Simulation summary

* nine-layer rhombohedral BaRuO3, +1% biaxial strain in the (0001) plane: GGA-PBEsol DOS within ~0.4 eV of EF 0.601 states/eV per atom, strain-induced change in total energy 1.602 meV atom⁻¹, mean biaxial stress (tension positive) 2.187 GPa